RuRh2Al3 (P4/mmm) by PBEsol+DMFT → largest screened d-shell local moment in the paramagnetic phase 0.069 Bohr magnetons, highest instantaneous on-site magnetic moment of the d electrons 1.364 Bohr magnetons
FeIr3 (Pm-3m) by PBEsol+DMFT → largest screened d-shell local moment in the paramagnetic phase 0.780 Bohr magnetons, highest instantaneous on-site magnetic moment of the d electrons 2.010 Bohr magnetons
MoCo5PtAl (Amm2), neutral Co on the Mo site (Co_Mo), 32-atom host supercell by PBEsol+DMFT → largest screened d-shell local moment in the paramagnetic phase 0.836 Bohr magnetons, highest instantaneous on-site magnetic moment of the d electrons 1.781 Bohr magnetons
Fe2PtPd(110) surface (P4/mmm), 3.8 Å thick film by PBEsol+DMFT → largest screened d-shell local moment in the paramagnetic phase 2.893 Bohr magnetons, highest instantaneous on-site magnetic moment of the d electrons 3.009 Bohr magnetons
SrAgCrTe3(010) surface (P21/m), 6.3 Å thick film by PBEsol+DMFT → largest screened d-shell local moment in the paramagnetic phase 4.034 Bohr magnetons, highest instantaneous on-site magnetic moment of the d electrons 4.163 Bohr magnetons
PdIn (Pm-3m), Mo substituting for Pd, 1 in 16 by PBEsol+DMFT → largest screened d-shell local moment in the paramagnetic phase 0.268 Bohr magnetons, highest instantaneous on-site magnetic moment of the d electrons 1.847 Bohr magnetons
V5S8 (C2/m), Ga-for-S substitution (Ga_S) (site 2 of 3), 12.5% Ga doping by PBEsol+DMFT → largest screened d-shell local moment in the paramagnetic phase 1.951 Bohr magnetons, highest instantaneous on-site magnetic moment of the d electrons 2.420 Bohr magnetons
Nb6CP2 (C2/m) by PBEsol+DMFT → largest screened d-shell local moment in the paramagnetic phase 0.062 Bohr magnetons, highest instantaneous on-site magnetic moment of the d electrons 1.718 Bohr magnetons
CoTl2GeO6 (R3), Si substituting for Tl (site 2 of 2), 1 in 8 by PBEsol+DMFT → largest screened d-shell local moment in the paramagnetic phase 2.872 Bohr magnetons, highest instantaneous on-site magnetic moment of the d electrons 2.899 Bohr magnetons
PtPdGe2 (Pmn21) by PBEsol+DMFT → largest screened d-shell local moment in the paramagnetic phase 0.017 Bohr magnetons, highest instantaneous on-site magnetic moment of the d electrons 0.776 Bohr magnetons, quasiparticle mass renormalisation 1.009
PdNiCuSn (Pmmm), Ag-for-Pd substitution (Ag_Pd), 25% Ag doping by PBEsol+DMFT → largest screened d-shell local moment in the paramagnetic phase 0.082 Bohr magnetons, highest instantaneous on-site magnetic moment of the d electrons 0.961 Bohr magnetons
HfIrSn, (110)-oriented slab, approximately 9 Å thick, with Co on the outermost Ir sites by PBEsol+DMFT → largest screened d-shell local moment in the paramagnetic phase 0.247 Bohr magnetons, highest instantaneous on-site magnetic moment of the d electrons 1.412 Bohr magnetons, quasiparticle mass renormalisation 1.167
HgFeC4N4S4 (I-4), B-for-C substitution (B_C), 12.5% B doping by PBEsol+DMFT → largest screened d-shell local moment in the paramagnetic phase 4.542 Bohr magnetons, highest instantaneous on-site magnetic moment of the d electrons 4.589 Bohr magnetons
Mo6SbAs (Pm-3) by PBEsol+DMFT → largest screened d-shell local moment in the paramagnetic phase 0.065 Bohr magnetons, highest instantaneous on-site magnetic moment of the d electrons 1.758 Bohr magnetons, quasiparticle mass renormalisation 1.109
Ti4SnTe8 (I-4m2), neutral Te vacancy (3-fold site), 26-atom cell by PBEsol+DMFT → largest screened d-shell local moment in the paramagnetic phase 0.633 Bohr magnetons, highest instantaneous on-site magnetic moment of the d electrons 1.683 Bohr magnetons
CuTa2O6 (P-1), (100) surface, 10.9 Å film by PBEsol+DMFT (remark: not the ground state) → largest screened d-shell local moment in the paramagnetic phase 0.859 Bohr magnetons, highest instantaneous on-site magnetic moment of the d electrons 0.944 Bohr magnetons